Calculated properties

Compound, Space group, Method, Result
SrPd₄In₂Ga, R3̄m, DFT-r2SCAN, ⟨q_Bader⟩(Sr) 1.41 e; ⟨q_Bader⟩(Pd) -0.72 e; ⟨q_Bader⟩(In) 0.44 e; ⟨q_Bader⟩(Ga) 0.57 e
Sc₅ZnGa₄, P4/mmm, DFT-r2SCAN, ⟨q_Bader⟩(Sc) 1.39 e; ⟨q_Bader⟩(Zn) -1.31 e; ⟨q_Bader⟩(Ga) -1.40 e
Sr₄PbSe₅, I4/m, r2SCAN+rVV10, ⟨q_Bader⟩(Sr) 1.50 e; ⟨q_Bader⟩(Pb) 0.95 e; ⟨q_Bader⟩(Se) -1.39 e
C12H14Cl4N4O2Pt, P-1, r2SCAN+rVV10, ⟨q_Bader⟩(Pt) 0.62 e; ⟨q_Bader⟩(C) 0.44 e; ⟨q_Bader⟩(O) -1.24 e; ⟨q_Bader⟩(N) -1.34 e; ⟨q_Bader⟩(H) 0.29 e; ⟨q_Bader⟩(Cl) -0.55 e
Ag₆SeS₂, C2/m, DFT-r2SCAN, ⟨q_Bader⟩(Ag) 0.33 e; ⟨q_Bader⟩(Se) -0.63 e; ⟨q_Bader⟩(S) -0.67 e
Li₂PbGeSe₄, Cm, DFT-r2SCAN, ⟨q_Bader⟩(Li) 0.89 e; ⟨q_Bader⟩(Pb) 1.02 e; ⟨q_Bader⟩(Ge) 1.05 e; ⟨q_Bader⟩(Se) -0.96 e
LaPt₄Sn, F4̄3m, DFT-r2SCAN, ⟨q_Bader⟩(La) 1.63 e; ⟨q_Bader⟩(Pt) -0.56 e; ⟨q_Bader⟩(Sn) 0.60 e
Er₂Ni₁₂P₇, P6̄, DFT-r2SCAN, ⟨q_Bader⟩(Er) 1.65 e; ⟨q_Bader⟩(Ni) 0.10 e; ⟨q_Bader⟩(P) -0.65 e
SmRu₂B₂, Fddd, DFT-r2SCAN, ⟨q_Bader⟩(Sm) 1.66 e; ⟨q_Bader⟩(Ru) -0.47 e; ⟨q_Bader⟩(B) -0.35 e
YFe₂Si₃, Cmcm, DFT-r2SCAN, ⟨q_Bader⟩(Y) 1.62 e; ⟨q_Bader⟩(Fe) -0.35 e; ⟨q_Bader⟩(Si) -0.31 e
Ca3AgGa, Cmcm, DFT-r2SCAN, ⟨q_Bader⟩(Ca) 1.23 e; ⟨q_Bader⟩(Ag) -1.79 e; ⟨q_Bader⟩(Ga) -1.90 e
La₅Mg₄Cu, P4/mmm, DFT-r2SCAN, ⟨q_Bader⟩(La) 0.74 e; ⟨q_Bader⟩(Mg) -0.57 e; ⟨q_Bader⟩(Cu) -1.43 e
V₅W₅Si₆, Amm2, DFT-r2SCAN, ⟨q_Bader⟩(V) 0.88 e; ⟨q_Bader⟩(W) 0.26 e; ⟨q_Bader⟩(Si) -0.95 e
Rb3Ac2ScTe6, C2/m, r2SCAN+rVV10, ⟨q_Bader⟩(Rb) 0.78 e; ⟨q_Bader⟩(Sc) 1.75 e; ⟨q_Bader⟩(Ac) 1.91 e; ⟨q_Bader⟩(Te) -1.32 e
Dion–Jacobson CsBiNb₂O₇, -, DFT-r2SCAN, ⟨q_Bader⟩(Cs) 0.90 e; ⟨q_Bader⟩(Bi) 1.99 e; ⟨q_Bader⟩(Nb) 2.81 e; ⟨q_Bader⟩(O) -1.22 e
Hf₂AuAl, P4/mmm, DFT-r2SCAN, ⟨q_Bader⟩(Hf) 0.99 e; ⟨q_Bader⟩(Au) -1.32 e; ⟨q_Bader⟩(Al) -0.66 e
K₄NaHg₃F₁₂, Im3̄m, DFT-r2SCAN, ⟨q_Bader⟩(K) 0.92 e; ⟨q_Bader⟩(Na) 0.90 e; ⟨q_Bader⟩(Hg) 1.40 e; ⟨q_Bader⟩(F) -0.73 e
Co₄GeB, Pnma, DFT-r2SCAN, ⟨q_Bader⟩(Co) 0.11 e; ⟨q_Bader⟩(Ge) -0.06 e; ⟨q_Bader⟩(B) -0.40 e
Sr₂ZrVO₆, P1̄, r2SCAN+U, ⟨q_Bader⟩(Sr) 1.62 e; ⟨q_Bader⟩(Zr) 2.60 e; ⟨q_Bader⟩(V) 2.24 e; ⟨q_Bader⟩(O) -1.35 e
ScMn₆Si₆, P6/mmm, DFT-r2SCAN, ⟨q_Bader⟩(Sc) 1.58 e; ⟨q_Bader⟩(Mn) 0.14 e; ⟨q_Bader⟩(Si) -0.40 e
Sc2AgZn3, Fmmm, DFT-r2SCAN, ⟨q_Bader⟩(Sc) 1.53 e; ⟨q_Bader⟩(Ag) -1.13 e; ⟨q_Bader⟩(Zn) -0.65 e
TaV5Mo2, I4/mmm, DFT-r2SCAN, ⟨q_Bader⟩(Ta) -0.26 e; ⟨q_Bader⟩(V) 0.40 e; ⟨q_Bader⟩(Mo) -0.86 e
Ba₂GeSe₅, P2₁/c, r2SCAN+rVV10, ⟨q_Bader⟩(Ba) 1.47 e; ⟨q_Bader⟩(Ge) 1.00 e; ⟨q_Bader⟩(Se) -0.79 e
BaSc₂Ni₉, R3̄m, DFT-r2SCAN, ⟨q_Bader⟩(Ba) 1.00 e; ⟨q_Bader⟩(Sc) 1.55 e; ⟨q_Bader⟩(Ni) -0.46 e
Ti₂PdSi₂, P4/mbm, DFT-r2SCAN, ⟨q_Bader⟩(Ti) 1.37 e; ⟨q_Bader⟩(Pd) -1.19 e; ⟨q_Bader⟩(Si) -0.77 e
TlUTe2Cl, P21/m, r2SCAN+rVV10, ⟨q_Bader⟩(Tl) 0.58 e; ⟨q_Bader⟩(U) 1.89 e; ⟨q_Bader⟩(Te) -0.91 e; ⟨q_Bader⟩(Cl) -0.65 e
C₈H₁₆N₂O₃, P1̄, r2SCAN+rVV10, ⟨q_Bader⟩(C) 0.47 e; ⟨q_Bader⟩(H) 0.17 e; ⟨q_Bader⟩(O) -1.26 e; ⟨q_Bader⟩(N) -1.32 e
Zr₅BSb₃, P6₃/mcm, DFT-r2SCAN, ⟨q_Bader⟩(Zr) 1.27 e; ⟨q_Bader⟩(B) -1.74 e; ⟨q_Bader⟩(Sb) -1.54 e
PbGe(PO₄)₂, C2/m, DFT-r2SCAN, ⟨q_Bader⟩(Pb) 1.59 e; ⟨q_Bader⟩(Ge) 2.70 e; ⟨q_Bader⟩(P) 3.89 e; ⟨q_Bader⟩(O) -1.51 e
Mg(BF4)2, C2/c, r2SCAN+rVV10, ⟨q_Bader⟩(Mg) 1.81 e; ⟨q_Bader⟩(B) 2.52 e; ⟨q_Bader⟩(F) -0.86 e
La₃Pt₄Ga₂, C2/m, DFT-r2SCAN, ⟨q_Bader⟩(La) 1.59 e; ⟨q_Bader⟩(Pt) -1.34 e; ⟨q_Bader⟩(Ga) 0.30 e
Ba₂(HF₂)(PF₆)F₂, P1̄, DFT-r2SCAN, ⟨q_Bader⟩(Ba) 1.75 e; ⟨q_Bader⟩(P) 4.00 e; ⟨q_Bader⟩(H) 0.74 e; ⟨q_Bader⟩(F) -0.82 e